Simulation summary

Co9Pd2Al5Te2 (I4/mmm, #139); r²SCAN; volume: 13.3 Å³ per atom